DFT results

With optPBE-vdW, we obtain for Ni$_{5}$Pd$_{2}$Zn (No. 139) an average DOS within approximately ±0.2 eV of the Fermi level of 1.274 states/eV per atom, a spin polarization near the Fermi level of -57.34 % and a largest atomic spin magnetic moment of 0.488 μB.